a single Al adatom on the Ir(110) surface was studied in transition-state theory on RPBE with PBEsol's prefactor (remark: the same calculation in r2SCAN+rVV10 missed its lab check on barriers), where its rate per path of hopping in the second easiest direction (25 °C) equals 4e-08 s⁻¹, its rate per path of hopping in the second easiest direction (100 °C) equals 0.00042 s⁻¹, its rate per path of hopping in the second easiest direction (250 °C) equals 16 s⁻¹ and its rate per path of hopping in the second easiest direction (400 °C) equals 5600 s⁻¹.
A Si atom (bonded to 2 F, and to 2 Si of the surface) of intact adsorbed SiF2 on clean C54-TiSi2(001) (surface concentration Γ = 0.64 nm⁻²) was studied in r2SCAN ΔSCF on r2SCAN+rVV10 geometries (remark: not checked against measurements; the thin slab distorts; the surface is metastable, as it has a lower form; a bond of the surface opens), where its core-level Si 2p3/2 binding-energy shift (relative to Si bonded to 2 F in gaseous SiF2, after adding the adsorbate-free surface's work function) equals -5.70 eV, its initial-state part of the Si 2p3/2 shift (relative to Si bonded to 2 F in gaseous SiF2, after adding the adsorbate-free surface's work function) equals -1.04 eV and its final-state (screening) part of the Si 2p3/2 shift (relative to Si bonded to 2 F in gaseous SiF2, after adding the adsorbate-free surface's work function) equals -4.66 eV.
SnSSe on SnSe2 with the S plane at the interface (S-Sn-Se upward), AbC AbC stacking (anion positions in capital letters, lowest plane first, strained to remove the lattice mismatch) was studied in optB86b-vdW (remark: not checked against measurements; sensitive to the choice of valence shells), where its interlayer spacing between the facing atomic planes equals 2.865 Å.
Pca2₁ HfO2 with an uncompensated oxygen-vacancy concentration of 3.12% of the O sublattice ((111) film, in-plane strain +2% (biaxial), Hf32O62 cell, uniform P → −P with polar and spacer layers swapped) was studied in DFT (LDA) (remark: not checked against measurements), where its energy of the reversed state relative to the start, with the dopants left in place equals 14.3 meV per formula unit and its spontaneous polarization (half the charge switched along c) equals 53.0 μC/cm².
Within DFT-r2SCAN, a Ga atom (neighbours O at 1.85, 1.85, 1.87 and 1.90 Å; nearest metal In at 2.97 Å; 3.08 Å from the defect) at an O vacancy holding one H (charge 0; as H on metal; the missing O was bonded to 3 Ga; nearest metals Ga at 1.6 Å, Ga at 2.2 Å, Ga at 2.6 Å, Ga at 2.8 Å and Ga at 3.1 Å) in amorphous ternary oxide containing indium and gallium in a mole ratio of 1 to 2 (remark: not checked against measurements; a learned potential made the glass; this method's Ga and In couplings were 30 to 70% too small in two measured radicals; the isotropic part lacks core polarization; this form is never the stable one in HSE06) is found to have an isotropic ⁶⁹Ga hyperfine coupling of 19.0 MHz, a principal ⁶⁹Ga hyperfine value (smallest in size) of 17.8 MHz, a principal ⁶⁹Ga hyperfine value (middle in size) of 18.1 MHz and a principal ⁶⁹Ga hyperfine value (largest in size) of 21.1 MHz.
the reaction CHOH* → HCO* + H* on Si-terminated HfSi(210) (axes b < c < a) was studied in r2SCAN+rVV10//rev-vdW-DF2 (remark: the same calculation in rev-vdW-DF2 missed its lab check), where its activation barrier from the adsorbed reactant equals 0.82 eV.
Within RPBE//r2SCAN+rVV10, the reaction O-H* + SiH2I2 → O-SiH2I* + HI (first ligand exchange) on amorphous InGaZnO4 with 6.9 OH per nm² (1.16 nm² cell) (remark: r2SCAN+rVV10 missed its lab check on barriers; a higher saddle may lie on the way; one patch of a glass that a learned potential made; the saddle covers only part of the step) is found to have an activation barrier (largest rise from a minimum to a saddle) of 0.73 eV, a transition-state energy (relative to the separated reactants) of 0.92 eV, a reverse barrier (from an intermediate) of 1.55 eV and an overall barrier (largest rise from any state to a later one, desorption included) of 0.92 eV.
Within rev-vdW-DF2, Al(CH3)2Cl* → Al(CH3)2* + Cl*, Al/Ni-terminated NiAl(110), 1.2 iPr-amd nm⁻² precoverage (1.64 nm² cell, iPr-amd: N,N'-diisopropylacetamidinate) (remark: this method missed its lab check on clean surfaces' barriers; the clean surface's cell may differ in width) is found to have an energy of the transition state less that on the clean surface, both relative to the gas of 0.42 eV.
Within r2SCAN ΔSCF on r2SCAN+rVV10 geometries, a C atom (bonded to 3 H and Al) of intact adsorbed AlMeCl2 on bare CoSi2(111), ending in a Si-Co-Si trilayer (coverage 0.91 per nm²) (remark: not checked against measurements; at best metastable, as a reacted form is lower) is found to have a core-level C 1s binding-energy shift (relative to C bonded to 3 H and Al in gaseous AlMeCl2, after adding the adsorbate-free surface's work function) of -2.05 eV, an initial-state part of the C 1s shift (relative to C bonded to 3 H and Al in gaseous AlMeCl2, after adding the adsorbate-free surface's work function) of -0.14 eV and a final-state (screening) part of the C 1s shift (relative to C bonded to 3 H and Al in gaseous AlMeCl2, after adding the adsorbate-free surface's work function) of -1.91 eV.
Within ωB97X-D3(BJ), the homogeneous gas-phase protolytic reaction between NbCl2F3 and HCl producing NbCl3F2 and HF is found to have a Nb-Cl distance (new bond in the first product) of 2.26 Å, a Nb-Cl Mayer bond order (new bond in the first product) of 1.11, a Hirshfeld charge on the Nb in the first product of 0.87 e, a H-F distance (new bond in the second product) of 0.93 Å and a H-F Mayer bond order (new bond in the second product) of 0.97.
Within harmonic transition-state theory on rev-vdW-DF2, Si2Cl6* → SiCl2SiCl3* + Cl* on Si-terminated tetragonal MoSi2(112) with 6.5 Cl/nm² preadsorbed (surface cell area 1.24 nm²) (remark: this method missed its lab check on clean surfaces' barriers; the surface itself rearranges; the saddle has no imaginary mode on a rigid slab; the layer rearranges into a higher form than its reference, and a lower one may exist; may include a further rebuilding of the surface; the barrier may be too low, as DFT didn't follow the whole path; may be too fast, as any rise to the separated fragments isn't counted) is found to have a log10 of the forward rate constant in s⁻¹ (200 °C) of -6.1, a log10 of the forward rate constant in s⁻¹ (300 °C) of -2.8 and a log10 of the forward rate constant in s⁻¹ (400 °C) of -0.4.
A Si atom (in SiH2; bonded to 2 H, and to 2 O of the surface) of reacted SiH2 (turned into H3OSi (with OH from the slab, on O)) on amorphous HfO2 with 6.7 OH per nm² (coverage 0.84 per nm²) was studied in r2SCAN on r2SCAN+rVV10 geometries (remark: one small patch, and a learned potential made the glass; other products may be lower), where its Bader charge of Si (ground state) equals 2.94 e.
the gas-phase reaction MoH2Cp2 + Si(OCH3)(OSiH3)3 → MoH(CH3O)Cp2 + SiH(OSiH3)3 (second reactant: a molecular model of a methoxy group; surface modeled: silica) was studied in transition-state theory with Eckart tunneling on r2SCAN-D4//ωB97X-D3(BJ) (remark: not checked against measurements), where its log10 of the rate constant in cm³ molecule⁻¹ s⁻¹ (100 °C, high-pressure limit) equals -42.4, its log10 of the rate constant in cm³ molecule⁻¹ s⁻¹ (200 °C, high-pressure limit) equals -37.1, its log10 of the rate constant in cm³ molecule⁻¹ s⁻¹ (300 °C, high-pressure limit) equals -33.7 and its log10 of the rate constant in cm³ molecule⁻¹ s⁻¹ (400 °C, high-pressure limit) equals -31.2.
Within r2SCAN+rVV10 on r2SCAN geometries, an extra Fe atom in organosilicate glass (SiCOH) with CH2 as a quarter of its bridges (charge state q = 0, arithmetic mean over cells) (remark: not checked against measurements; the glass is a bond-switching model; charge or spin leaves the guest in some cells; a lower path may be missing) is found to have a barrier to migrate 10 Å from its lowest site of 2.20 eV.
Within DD-RSH-CAM, Pt on Hf's site in HfSiO4 (I41/amd) is found to have a distance from the Pt atom to its nearest neighbour, O (charge +2) of 1.92 Å, a displacement of the Pt atom from the lattice site (charge +2) of 0.48 Å, a distance from the Pt atom to its nearest neighbour, O (charge +1) of 1.94 Å, a displacement of the Pt atom from the lattice site (charge +1) of 0.47 Å, a distance from the Pt atom to its nearest neighbour, O (charge 0) of 1.94 Å and a displacement of the Pt atom from the lattice site (charge 0) of 0.48 Å.
Within LC-ωPBE-D3(BJ)/SMD//B3LYP-D4, the aqueous cleavage of the Si-H bond of SiH(SiH3)2-H (a cluster model of silicon) by HF (4 further explicit waters, etchant at 1 mol/L, associative path) (remark: this method missed its lab check; the change with temperature is unreliable) is found to have a log10 of the Eyring rate per bond in s⁻¹ (80 °C, 1 mol/L of etchant) of -1.8.
the gas-phase oxidative addition RhCp + PH3 → RhH(PH2)Cp was studied in ωB97M-V//ωB97X-D3(BJ) (remark: this method missed its lab check on activation energies; one step's saddle wasn't found in DFT), where its transition-state enthalpy at 298 K (relative to the separated reactants, triplet path, step 2 of 2) equals -97.9 kJ/mol.
Within harmonic transition-state theory on optB88-vdW//rev-vdW-DF2, CCCCC(ads) → CCCC(ads) + C(ads) on mixed-terminated (Al/Co) CoAl(110) (remark: the same calculation in rev-vdW-DF2 missed its lab check on barriers) is found to have a log10 of the backward rate constant in s⁻¹ (300 °C, per site at unit coverages) of -1.9.
Within optB88-vdW//rev-vdW-DF2, COOH(ad) on a Rh(111) slab preloaded with 1.3 acac ligands per nm² (1.57 nm² cell, acac: acetylacetonate) (remark: the same calculation in rev-vdW-DF2 missed its lab check on clean surfaces) is found to have a formation energy (against H2O(g), CH4(g) and H2(g)) of 0.84 eV.
The band of the torsion of SH bonded to Zn (mixed with the torsion of SH2 bonded to Zn; one mode per cell) at the reacting site before the step S-H* + HfCl4 → S-HfCl3* + HCl on ZB ZnS(110) at a coverage of 1 H2S per top-layer Zn (2/3 as H2S*, 1/3 as SH* + H*) (cell area 1.2 nm²) was studied in r2SCAN+rVV10 (remark: less sure, as it couples to atoms that were held), where its harmonic wavenumber equals 435 cm-1 and its harmonic wavenumber with D in place of H equals 317 cm-1.
Within DD-PBE0 on HSE06 geometries, the Mg_{Si}-Be_{Si} associate in 4H-SiC (4H polytype, charge 0, spin 1, on the hexagonal site of Si and the hexagonal site of Si, about C1 symmetry, nucleus: Be with 3 C at 1.79 to 1.82 Å, part of the defect, 3.6 Å from the atom with the most spin) (remark: may be spin-contaminated) is found to have an isotropic ⁹Be hyperfine coupling a of -0.10 MHz, an axial ⁹Be hyperfine coupling b (A∥ = a + 2b) of 0.28 MHz, a quadrupole coupling eQVzz/h of ⁹Be of 1.40 MHz and a net spin on the atom (in its Voronoi cell) of -0.015 electrons.
Within r2SCAN+rVV10, perovskite-type SrZrO3 with 1 Sr atom and 1 O atom removed from a cell of 8 formula units (unstressed, most stable arrangement identified, Pm space group, pseudo-cubic notation with a ≤ b ≤ c) (remark: not checked against measurements) is found to have a lattice constant a of 4.089 Å, a lattice constant b of 4.101 Å, a lattice constant c of 4.118 Å, a volume per formula unit of 69.06 Å³, a mean bond angle at the anions that join octahedra of 157.9 degrees and a largest deviation of a cell angle from 90° of 0.6 degrees.
Within DFT-HSE06, the La_{Zr}-Al_{Zr} associate in monoclinic ZrO2 (#14) (charge -1, spin 1/2, about C1 symmetry, nucleus: Al with 6 O at 1.86 to 2.16 Å, part of the defect, 1.88 Å from the atom with the most spin) (remark: this charge is never the stable one; the isotropic part lacks core polarization) is found to have an isotropic ²⁷Al hyperfine coupling a of -12.5 MHz and an axial ²⁷Al hyperfine coupling b (A∥ = a + 2b) of 0.83 MHz.
A Zn atom (bonded to 5 O at 2.01 to 2.38 Å) in amorphous oxide with a metal composition of In:Ga:Zn = 5:1:6 (quenched, defect-free, sample ID 6) was studied in r2SCAN with semicore states (remark: such values missed their lab check; a learned potential made the glass; the sign means little, as η is near 1), where its quadrupole coupling C_Q of ⁶⁷Zn equals -23.8 MHz.